Within MACE-MPA-0 (machine-learned potential), FeNiB in Fmmm (-1.5% (100) biaxial strain) is found to have an average volume per atom of 8.8 A^3/atom.

Ti2TaCo3 in Cm (-0.8% uniaxial deformation along [001]) was studied in PBEsol, where its average volume per atom equals 13.1 A^3/atom.

Cd3Hg3S5Se in P3m1 (-2% biaxial strain in the (0001) plane) was studied in PBEsol, where its average volume per atom equals 25.2 A^3/atom.

HfZrTi2Si4 in Pm was studied in RPBE, where its average volume per atom equals 16.6 A^3/atom.